DFT results

formula  symmetry  case  method  quadrupole coupling eQVzz/h of ²⁵Mg [MHz]  net spin on the atom (in its Voronoi cell) [electrons]
MgO  Fm-3m  vacancy of Mg next to a vacancy of O, charge +1, spin 1/2, about C4v symmetry, nucleus: Mg with 6 O at 2.00 to 2.24 Å, 2.24 Å from the atom with the most spin  r2SCAN on HSE06 geometries  4.36  0.005